crystal & space group & system & theory & remark & result \\
\hline
bare (111)-oriented copper surface & - & surface Cu atom (bonded to 9 Cu, and to W of the adsorbate; 0.3 Å below the adsorbate-free surface's top heavy atom) beside the adsorbed product of the step WCl5 → WCl4* + Cl*, surface coverage 1.14 nm⁻² & r²SCAN ΔSCF on r²SCAN+rVV10 geometries & its lab check passed, but had no case like this; may be in another magnetic state; the product may have lower forms & Cu 2p3/2 core-level binding energy (CLBE, Fermi-level reference, aligned to one measured peak) 932.86 eV; EB(Cu 2p3/2) − EB(substrate Cu 2p3/2) 0.05 eV; Cu 2p3/2 BE shift from the substrate line (initial-state part only) 0.74 eV; screening component of the substrate-referenced copper 2p3/2 binding-energy shift -0.69 eV \\
Ge(111), H-capped at every top Ge atom, with Br in place of 0.8 H per nm² & - & removal of one surface atom as GeBr(g), surface area of 1.25 nm² per cell & rev-vdW-DF2//r²SCAN+rVV10 & not checked against measurements; an upper bound & removal energy of the most easily removed site found, with surface species providing any ligands 4.17 eV \\
an O vacancy with added H near the interface of amorphous Al2O3 on amorphous InGaZnO4 & - & 0.4 Å into the amorphous Al2O3 from interface 2 & HISS & one site in one model; one charge is only metastable; the passivant doesn't stay bonded at the defect; the defect moves or rebonds away from this site; includes a wider rearrangement of the stack; an unsure charge correction; its depth differs with its charge; the same calculation in HSE06 missed its lab check & (+3/+2) charge transition level above the VBM of amorphous InGaZnO4 5.66 eV; (+3/+1) charge transition level above the VBM of amorphous InGaZnO4 4.15 eV \\
W & Pm-3n & interstitial Ag & r2SCAN & - & Ag Bader charge -0.89 e; magnetic moment on the Ag atom 0 μ_B; defect relaxation volume 23.4 Å3; d_min(Ag-W) 2.36 angstrom \\
Ti2AlN & P63/mmc & MAX-phase structure, in tension along [2-1-10], other stresses relaxed & r2SCAN & - & tensile modulus at low strain 304 GPa \\
bixbyite In2O3 & Ia-3 & interstitial N, net spin 1 μB at charge +2 and 2 μB at charge +1 & r2SCAN & this method missed its lab check & transition level ε(+/2+) measured from the VBM 1.12 eV; transition level ε(+/2+) measured down from the CBM 0.55 eV \\
Ni3Si & Pm-3m & Zn migration by the vacancy mechanism, on Ni's site, paired with a vacancy of Ni, rich limits set by the pure elements or spontaneous vacancies, ignoring other compounds & optB86b-vdW on r²SCAN geometries & the same calculation in r2SCAN missed its lab check; an upper bound; diffusion in real samples may be far faster & activation energy of diffusion with equilibrium vacancies, Ni-rich 2.39 eV; activation energy of diffusion with equilibrium vacancies, Si-rich 1.79 eV \\
GaP (gallium monophosphide) & F-43m & C_P at the (110) APB, laterally displaced from the ideal structure, net charge -1 e (e > 0) & PBEsol on rescaled r²SCAN geometries (VASP) & not checked against measurements; the reference site may not be converged & segregation energy at the site closest to the fault plane (negative = bound) -0.090 eV; segregation energy on the site near the fault that is lowest in r2SCAN but not in this method, negative if bound -0.077 eV \\
zinc-blende ZnSe & F-43m & H on Se's site, charge +1, H relaxed off the site, no free-carrier scattering, 1e20 defects/cm³ & PBEsol (partly with r²SCAN force constants) + T-matrix and Boltzmann transport & the same calculation in r2SCAN missed its lab check on dopants that give free carriers; the defect's scattering is probably a little low & κ_lat at 300 K with boundary scattering (L = 20 nm) 2.80 W/mK; κ_lat at 300 K with boundary scattering (L = 100 nm) 4.50 W/mK; κ_lat at 300 K with boundary scattering (L = 1000 nm) 6.77 W/mK \\
the reaction SiCl2F2* → SiCl2F* + F* on Ni/Si-terminated NiSi(010) (axes b < a < c) & - & - & RPBE//rev-vdW-DF2 & the path may rise further; only an estimate, as no saddle converged; the reactant is unbound in this method, so this means little & forward activation barrier from the adsorbed reactant 1.06 eV \\
MoSi2 (moly disilicide) & - & step running along the [001] direction on the (110) facet, C11b structure, unreconstructed, monolayer-high step & PBEsol & the same calculation in r2SCAN+rVV10 missed its lab check & isolated-step energy per unit length (extrapolated from terrace widths of 4.5 to 11.3 Å) 157.1 meV/Å \\
4H-carborundum & P6_3mc & silicon-site beryllium neighboring carbon-site fluorine (Be_{Si}–F_{C}), ground-state configuration in each charge state & DD-r²SCAN & not checked against measurements & relaxation volume (charge state -1, electron reservoir at the VBM) 2.3 Å3; relaxation volume ΔV_rel of the -1 charge state, Fermi energy at the conduction band edge 1.9 Å3; change in formation energy per unit tensile biaxial strain in the (001) plane for charge state -1 with the Fermi level at the valence band maximum 59 meV/%; dE_f/dε for uniaxial stress ∥ [100] (ε > 0 in tension, q = -1, EF = E_VBM, min. over orientations) -42 meV/%; maximum strain derivative of the defect formation energy over orientations, uniaxial tension along [100], charge state -1, Fermi level at the VBM 153 meV/% \\
reaction Mo(CH2CHCH2)Cp(CO)2* + O* → Mo(CH2CHCH2)(CO)2* + cyclo[CH(O)CHCHCHCH]* on Mo(321) precovered with 10.8 O per nm² & - & in-plane cell area 1.67 nm² & r²SCAN+rVV10//rev-vdW-DF2 & the same calculation in rev-vdW-DF2 missed its lab check on clean surfaces' barriers; the barrier may be far too high, as the path may not begin at the reactant's lowest pose; the clean surface was searched harder than the layer; only an estimate, as no saddle converged; it binds differently on the clean surface; the clean surface's cell may differ in width; the clean surface's value is doubtful & ΔEa,app (covered − clean), with gas-phase reference states 6.49 eV \\
near-interfacial H_i defect in an a-HfO2/a-Al2O3 stack & - & within amorphous HfO2, 5.8 Å off interface 1, attached to 1 O in charge state q = +1, to 3 Hf in charge state q = -1, electron chemical potential at the VBM of a-HfO2, H2 molecules as reference & HSE06 & one site in one model; its depth differs with its charge; not checked against measurements & defect formation energy E_f for q = -1 4.86 eV \\
hydroxylated m-HfO2(001) (7.6 μ-OH per nm²) & - & band of the bend of OH bonded to two Hf (the highest in wavenumber of 4 such; one mode per cell) at the reacting site after the step O-H* + HfCl4 → O-HfCl3* + HCl, in-plane cell area of 1.1 nm² & r²SCAN+rVV10 & not checked against measurements; the product may have lower forms & IR intensity per cell with the field normal to the surface 0.1 km/mol \\
zinc-blende InP & F-43m & Si on P's site, charge 0, spin 1/2, about Cs symmetry, nucleus: P with 4 In at 2.56 to 2.57 Å, 4.2 Å from the atom with the most spin, mean of 2 alike & DD-PBE0 on HSE06 geometries & sensitive to the k-mesh; the isotropic part lacks core polarization & isotropic ³¹P hyperfine coupling constant 13.0 MHz; anisotropic part of the ³¹P hyperfine tensor, (A∥ − a_iso)/2 20.3 MHz \\
cubic yttrium sesquioxide & Ia-3 & yttrium-site antimony (Sb_{Y}), ground-state configuration in each charge state & r2SCAN & not checked against measurements & relaxation volume (charge state +2, electron reservoir at the VBM) -8.8 Å3; relaxation volume ΔV_rel of the +2 charge state, Fermi energy at the conduction band edge -0.1 Å3; change in formation energy per unit tensile biaxial strain in the (001) plane for charge state +2 with the Fermi level at the valence band maximum 81 meV/%; dE_f/dε for uniaxial stress ∥ [110] (ε > 0 in tension, q = +2, EF = E_VBM, min. over orientations) 22 meV/%; maximum strain derivative of the defect formation energy over orientations, uniaxial tension along [110], charge state +2, Fermi level at the VBM 43 meV/% \\
cluster of 4 In atoms on the bare NiAl(110) surface & - & lowest-energy structure found, unreacted with the surface & RPBE & the same calculation in r2SCAN+rVV10 missed its lab check & energy released per atom when isolated adatoms aggregate into the cluster (positive if exothermic) 0.04 eV; ΔE for detaching one adatom to infinite separation on the surface 0.09 eV; Eb = (E_slab + n E_atom − E_cluster/slab)/n 2.23 eV; fragmentation energy into adsorbed clusters of 2 and 2 atoms 0.13 eV \\
CHOH adsorbed on Ru(10-15) precovered with 1.2 chd per nm² & - & 1.69 nm² cell, chd: 1,3-cyclohexadiene & rev-vdW-DF2 & this method missed its lab check on clean surfaces; the clean surface's cell may differ in width & adsorption energy penalty vs. the clean surface (positive = weaker binding) -0.05 eV \\
amorphous gallium zinc oxide with an atomic Ga:Zn ratio of 5:1 & - & Ga atom (bonded to 4 O; 3.37 Å from the defect) at interstitial H (charge -1; as H on metal; nearest metals Ga at 1.7 Å, Ga at 1.9 Å, Ga at 2.7 Å, Ga at 3.3 Å and Ga at 3.4 Å) & r2SCAN & such values missed their lab check; a learned potential made the glass; usually not the lowest form at this charge; the sign means little, as η is near 1 & C_Q (e²qQ/h) of ⁷¹Ga 9.3 MHz; EFG asymmetry parameter η 0.97 \\
α-cristobalite SiO2(101) with 4.9 single Si-OH groups per nm² & - & reaction O-TaCl4* + AlHMe2 → O-TaHCl3* + AlMe2Cl (ligand swap with a co-reactant; following O-H* + TaCl5 → O-TaCl4* + HCl; the grafted Ta is bonded to one O and one OH of the surface), A = 1.63 nm² per surface cell & HSE06-D3(BJ)//r²SCAN+rVV10 & not checked against measurements & reaction energy ΔE, separated reactants → separated products -0.44 eV; overall reaction energy at the best site found, separated reactants to separated products -0.52 eV; E(adsorbed products) − E(separated reactants), before desorption -1.75 eV; energy required to desorb the gaseous product 1.32 eV \\
Si-on-C substitution near the interface of a nitrided SiO2 layer on 4H-SiC(11-20) & - & on the 4H-SiC side, 6.8 Å from interface 2, site with 4 Si nearest neighbors & HISS & one site in one model; shallow levels aren't counted & favored charge state with the Fermi energy at the 4H-SiC VBM 1 e; stable charge state at the CBM of 4H-SiC 0.00 e \\
B1-phase Al0.75Sc0.25N with Mg occupying 2.08% and Zr occupying 2.08% of cation sites & - & zero external stress, random alloy modelled by one Al34Sc12ZrMgN48 SQS & HSE06 on r²SCAN+rVV10 geometries & the same calculation in r2SCAN+rVV10 missed its lab check & relative energy with respect to the wurtzite phase 152.8 meV per formula unit \\
cleavage of SiH2I2* into SiHI2* + H* on a tetragonal WSi2(112) slab terminated by Si and pre-covered by 4.0 N(CH3)2 per nm² & - & in-plane cell area 1.24 nm² & harmonic transition-state theory on optB88-vdW//rev-vdW-DF2 & the same calculation in rev-vdW-DF2 missed its lab check on clean surfaces' barriers; the barrier may be too low, as DFT didn't follow the whole path & log10 of the forward rate coefficient in s⁻¹ at 200 °C 6.1; log10 of the forward rate coefficient in s⁻¹ at 300 °C 7.3; log10 of the forward rate coefficient in s⁻¹ at 400 °C 8.1; log₁₀(k_−1/s⁻¹), reverse step, per site with θ = 1 for each reacting adsorbate, T = 300 °C 4.5; log10(reaction probability per collision from the gas) at 300 °C, site blocking by the layer ignored -5.3 \\
Mo3Si (trimolybdenum silicide) & Pm-3n & freestanding nanowire (growth direction [110], diameter 0.64 nm), periodic Mo11Si4 cell of 15 atoms, current parallel to the wire, at 300 K & RPBE on rescaled r²SCAN geometries & not checked against measurements; functionals differ widely on its moments; its moments gain little, and may vanish with more k-points & conductance in the ballistic limit (Fermi energy shifted by -0.2 eV) 1.22 G₀; conductance in the ballistic limit (Fermi energy shifted by -0.1 eV) 1.28 G₀; conductance in the ballistic limit (Fermi energy shifted by +0.1 eV) 1.75 G₀; conductance in the ballistic limit (Fermi energy shifted by +0.2 eV) 1.04 G₀ \\
amorphous Ga-Zn oxide (Ga:Zn = 1:1) & - & Zn atom (neighbours O at 1.88, 1.98 and 2.27 Å; nearest metal Zn at 2.66 Å; 2.97 Å from the defect) with the most spin in its sphere at an O vacancy holding one H (charge 0; as H on metal; the missing O was bonded to 1 Ga and 3 Zn; nearest metals Zn at 1.9 Å, Zn at 2.1 Å, Ga at 2.1 Å, Zn at 3.0 Å and Ga at 3.3 Å) & HSE06 on r²SCAN geometries & not checked against measurements; a learned potential made the glass; the structure isn't a minimum in HSE06; it may ionize in a larger cell; the isotropic part lacks core polarization; this form is never the stable one in HSE06 & contact hyperfine coupling to the Zn-67 nucleus 613 MHz; smallest-magnitude principal value of the ⁶⁷Zn hyperfine tensor 604 MHz; intermediate-magnitude ⁶⁷Zn A-tensor principal component 605 MHz; ⁶⁷Zn hyperfine coupling Azz (largest-magnitude principal value) 630 MHz \\
zincblende Si0.5Ge0.5 & - & silicon-site zinc (Zn_{Si}), an ordered alloy, charge -1, spin 1/2, about Cs symmetry, nucleus: Ge with 3 Si at 2.38 to 2.39 Å and 1 Zn at 2.50 Å, with the most spin & HSE06 & probably depends on the cell's size; the isotropic part lacks core polarization & ⁷³Ge Fermi contact hyperfine interaction -39.0 MHz; anisotropic ⁷³Ge hyperfine coupling constant b (A∥ = a + 2b) -13.6 MHz \\
clean rutile SnO2 (110) surface & - & ordered monolayer of the phosphonic acid C6H6F9O3P (R-PO(OH)2 → RPO3H* + H*, R = 1H,1H,2H,2H-perfluorohexyl, H* on a surface anion), surface density 1.86 molecules per nm², 2 in each cell & rev-vdW-DF2 & not checked against measurements; sensitive to the slab's thickness; protons moved, so the layer isn't quite the equation's product & grafting energy per molecule from the vapour onto the ungrafted surface (favourable when negative) -4.29 eV; monolayer formation energy per unit area from the uncoated surface and the gas (negative if favourable) -8.0 eV/nm² \\
bond scission step c-[CH(SiI2)CHCHCHCH]* → c-[CH(SiI)CHCHCHCH]* + I* on the Sc/Si termination of ScSi(010) (lattice constants c < a < b) & - & - & RPBE//rev-vdW-DF2 & not checked against measurements & ΔEr (each adsorbed species calculated separately) -1.34 eV \\
amorphous In-Ga oxide (In:Ga = 2:1) & - & O atom (bonded to 3 In and 1 Ga at 2.00 to 2.22 Å), defect-free, quenched sample 5 & LAK on r²SCAN geometries & such values missed their lab check; a learned potential made the glass & ¹⁷O QCC (C_Q) -1.94 MHz \\
C (carbon) & Fd-3m & boron on a lattice site neighboring sulfur on a lattice site (B_{C}–S_{C}), charge -1, atom: B with 3 C at 1.55 to 1.57 Å and 1 S at 1.75 Å, part of the defect & r²SCAN ΔSCF & such values missed their lab check, which had only other elements; one k-point can split like atoms by about 0.3 eV & B 1s core-level shift with respect to B_C in the -1 charge state 0.79 eV; initial-state term of ΔEB(B 1s) (reference: B on the C site, defect charge -1) 0.88 eV; B 1s XPS shift due to final-state effects (referenced to boron substituting for carbon in the -1 charge state) -0.09 eV \\
hydrogenated amorphous silicon, with 10% H (modelled as H12Si108) & - & reaction Si-Si + HCl → Si-Cl + H-Si of one molecule with one Si-Si bond, at one 2.41 Å bond picked as typical, with the attacked Si bonded to 4 Si, and the leaving Si to 4 Si at angles of 90°, 107° and 118° to the bond & r²SCAN+rVV10 & this method missed its lab check on reaction energies; a learned potential made the glass; some cells of the glass have a lower form & free energy change of the reaction at 25 °C with every gaseous species at 1 bar -0.04 eV; free energy change of the reaction at 400 °C with every gaseous species at 1 bar 0.54 eV; free energy change of the reaction at 900 °C with every gaseous species at 1 bar 1.29 eV \\